Computed values

Calculations on a (111)-oriented surface of TlBaBiTeO6 (F-43m) with r2SCAN+rVV10 (remark: perhaps lowered by a distortion) yield a surface energy γ of 0.84 J/m2. Calculations on a (110)-oriented surface of Mn3Os2Si (Immm) with r²SCAN yield a surface energy γ of 2.22 J/m2. With r²SCAN, we obtain for a (10-10)-oriented surface of Al2Si2O7 (P-31m) a surface energy γ of 1.39 J/m2. With r²SCAN, we obtain for the (102) surface of MgAl2GeAs4 (I-42m) a surface energy γ of 0.76 J/m2. Calculations on a (01-1)-oriented surface of NaGdZn6V16O48 (P1) with r²SCAN yield a surface energy γ of 0.61 J/m2. Calculations on a (101)-oriented surface of Ca2Al6O11 (Pnnm) with r²SCAN yield a surface energy γ of 1.80 J/m2. With r²SCAN, we obtain for a (100)-oriented surface of CaNd3Ru4O12 (Pm) a surface energy γ of 1.46 J/m2. Calculations on a (100)-oriented surface of Ta3Ir4Al2Sb3 (P-43m) with r2SCAN+rVV10 (remark: may be polar) yield a surface energy γ of 2.39 J/m2. Calculations on a (133)-oriented surface of ordered Hg0.25Cd0.75Te (Amm2) with r2SCAN+rVV10 yield a surface energy γ of 0.28 J/m2. Calculations on a (11-20)-oriented surface of Y3IrPd3 (R-3) with r²SCAN yield a surface energy γ of 1.29 J/m2. Calculations on a (110)-oriented surface of CoNb4S4 (C2/m) with r²SCAN yield a surface energy γ of 1.22 J/m2. With r²SCAN, we obtain for a (10-10)-oriented surface of Mg2TiO3 (P-6m2) (remark: may be polar) a surface energy γ of 1.79 J/m2. With r²SCAN, we obtain for a (10-10)-oriented surface of Mo2Tc2C3 (P-6m2) a surface energy γ of 3.37 J/m2. With r²SCAN, we obtain for the (012) surface of CoPtP (Pnma) (no spin) a surface energy γ of 1.58 J/m2. Calculations on a (113)-oriented surface of ordered In0.5Al0.5Sb (P-4m2) with r2SCAN+rVV10 yield a surface energy γ of 0.73 J/m2. With r²SCAN, we obtain for the (001) surface of CuIn3P2S2 (P-4m2) a surface energy γ of 0.28 J/m2. Calculations on the (221) surface of GdNi4Al (Cmmm) with r²SCAN yield a surface energy γ of 1.96 J/m2. Calculations on the (01-18) surface of In2Te2Se (R-3m) with r²SCAN (remark: perhaps lowered by a distortion) yield a surface energy γ of 0.07 J/m2. With r²SCAN, we obtain for the (110) surface of B2 MnNi (Pm-3m) a surface energy γ of 2.03 J/m2. Calculations on a (102)-oriented surface of Sc2NiGa2 (Amm2) (spin-unpolarized) with r²SCAN yield a surface energy γ of 1.42 J/m2. Calculations on a (021)-oriented surface of TiTaFeCoAs2 (Pmn2_1) (spin-unpolarized) with GGA-PBEsol (remark: may be polar) yield a surface energy γ of 2.26 J/m2. With r²SCAN, we obtain for the (0001) surface of Ba2MnPd2 (P-3m1) a surface energy γ of 0.21 J/m2. Calculations on a (101)-oriented surface of Ba5Bi2O2 (P4/mmm) with r2SCAN+rVV10 yield a surface energy γ of 0.60 J/m2. Calculations on a (013)-oriented surface of Ag2BiBr2F3 (P-1) with r²SCAN (remark: perhaps lowered by a distortion) yield a surface energy γ of 0.19 J/m2. Calculations on the (31-2) surface of Ba4As2Te (Cc) with r2SCAN+rVV10 yield a surface energy γ of 0.68 J/m2. With r²SCAN, we obtain for a (100)-oriented surface of KSr7Ir4Ta4O24 (P-4) a surface energy γ of 1.36 J/m2. With r²SCAN, we obtain for a (001)-oriented surface of Ba4Nb9O16 (I4/mmm) a surface energy γ of 0.61 J/m2. Calculations on the (11-20) surface of CuBe4AlO6 (R-3m) with r2SCAN+U yield a surface energy γ of 1.52 J/m2. With GGA-PBEsol, we obtain for a (20-21)-oriented surface of ScCo3B2 (P6/mmm) (spin-unpolarized) a surface energy γ of 2.84 J/m2. With r²SCAN, we obtain for a (001)-oriented surface of Li2Pd2Be (Pm) a surface energy γ of 0.93 J/m2. Calculations on a (110)-oriented surface of PtP4F12 (I-43m) with r2SCAN+rVV10 yield a surface energy γ of 0.10 J/m2. Calculations on a (221)-oriented surface of A15 Nb3Ge with r2SCAN+rVV10 yield a surface energy γ of 2.35 J/m2.